| crystal | space group | method | result |
|---|---|---|---|
| orthorhombic LuNiO3 | - | r2SCAN | E_f -2.50 eV per atom |
| B2H6 | Cmce | HSE06 | calculated E_g 5.79 eV |
| copper zinc titanium selenide (Cu2ZnTiSe4) | I-4 | HSE06 | calculated minimum direct band gap 1.96 eV |
| NaRh4As2Te | P4/mmm | r2SCAN | average volume per atom 17.8 Å^3/atom |
| rubidium potassium aluminum fluoride (Rb2K2Al3F13) | P2/m | r²SCAN+rVV10 | density ρ 3.42 g/cc; energy of cohesion 4.94 eV per atom |
| TmAg2Tl | Fm-3m | r2SCAN | average volume per atom 20.9 Å^3/atom |
| manganese platinum oxide (Mn2Pt3O8) | R-3m | r²SCAN+U | average volume per atom 12.2 Å^3/atom |
| LiBe(SO4)F | P-1 | HSE06 | calculated E_g 8.44 eV |